DFT results

[DFT-HSE06] Ga7RhTi8O28 in P1, #1: cell volume per atom = 13 A^3/atom
[DFT-r2SCAN] SiAs2 in Pnma, #62: incompressibility = 22 GPa
[DFT-r2SCAN] Hf6TiN8 in P63mc, #186: cell volume per atom = 12 A^3/atom
[DFT-r2SCAN] TiRh2Zn in Fm-3m, #225: formation energy per atom = -0.9 eV per atom
[DFT-r2SCAN] ZnSiN2 (1 1 2) in P-4m2, #115: surface energy per unit area = 2.0 J m-2
[r2SCAN+rVV10] Mg4Pd5Sb4 in P-43m, #215: mass per unit volume = 7.33 g/cm³, ΔE vs. competing phases = 13 meV/atom, cohesive energy per atom = 3.76 eV per atom, DOS at EF = 0.36 per eV per atom
[DFT-r2SCAN] GeMo2O6 in P42/mnm, (110) surface: E_vac − EF = 5.7 eV
[DFT-r2SCAN] La2Pd2S in P-3m1: formation energy per atom = -1.2 eV per atom
[DFT-r2SCAN] HfNiP (0 1 3) in Pnma, #62, spin-unpolarized: surface energy per unit area = 1.9 J m-2
[DFT-HSE06] InBrF2 in Imma, #74: calculated Eg = 1.8 eV
[G0W0 with spin-orbit coupling] In(HF)(HF2)F2 in P-1, #2: calculated Eg = 9.8 eV
[r2SCAN+D4] TiW7Se8S8 in P3m1, #156: calculated Eg = 0.0 eV
[DFT-r2SCAN] fergusonite LaNbO4: mass per unit volume = 5.85 g/cm³, ΔE vs. competing phases = -84 meV/atom, cohesive energy per atom = 7.05 eV per atom [experimental value: density = 5.906 g/cm³ (monoclinic, powder, X-ray density, XRD unit cell)]
[DD-RSH-CAM with spin-orbit coupling] CaMgInSiAs in P3m1: calculated difference between the lowest direct and fundamental band gaps (E_dir − Eg) in DD-RSH-CAM = 0.32 eV
[r2SCAN+rVV10] AgAlTe2 in I-42d, #122: shallow-acceptor binding energy (hydrogenic effective-mass model) = 71.1 meV, acceptor Bohr radius = 10.5 angstrom, donor level depth EC − ED (hydrogenic model) = 22.2 meV, hydrogenic donor radius = 34.4 angstrom, static relative permittivity εr screening a point charge = 9.4
[a fit to the RPA's screening (on r2SCAN's bands)] SiTeS in P21/c, #14: screening wavenumber = 1.17 Å⁻¹
[DFT-r2SCAN] Ni2Pt7Zn7Ga2 in Cmmm, #65: net spin moment = 0.0 μB per atom
[DFT-r2SCAN] Y3HfN4 in Cmmm, #65: calculated Eg = 0.0 eV
[r2SCAN+rVV10] HfTe2 in R-3m, #166: calculated Eg = 0.0 eV
[DFT-HSE06] Mg3WN4 in P63mc, #186: calculated Eg = 4.7 eV
[derived from HSE06, and from the study of self-trapping (r2SCAN, with the carrier's self-interaction removed), with any spin-orbit correction] fluorite CeO2: calculated conduction band minimum relative to the small hole polaron level, with any spin-orbit correction to Eg = 2.70 eV
[DFT-r2SCAN] Li4Cu6Mg2As4S13 (1 0 1) in I-42m, #121 (remark: may be polar): surface energy per unit area = 0.5 J m-2
[DFT-r2SCAN] VMn4Co14 in P-1, (010) surface: surface energy per unit area = 2.6 J m-2
[r2SCAN+rVV10] La4Ir9B2 (01-13) in P-3m1, #164: surface energy per unit area = 2.1 J m-2